We ran MACE-MPA-0 (machine-learned potential) on Sn replacing Bi (SnBi) in TlCu2BiCl6 (R-3) (1 in 4) and found that its ΔE_sub is 0.0 eV.
We ran optB86b-vdW on Br substituting for S (site 1 of 3) in orpiment (As2S3) (P21/c) (1 in 24) (remark: doubtful: it includes the strain energy of another functional's geometry) and found that its ΔE_sub is 0.4 eV.
When Zr replacing Hf (ZrHf) (site 1 of 2) in CaHf3Pd12 (P4/mmm) (1 in 6) is calculated with PET-OMat-S (machine-learned potential), the ΔE_sub is 0.2 eV.
We ran r²SCAN on Mn replacing Cu (MnCu) in BaCu2O2 (I41/amd) (1 in 12) and found that its ΔE_sub is -0.3 eV.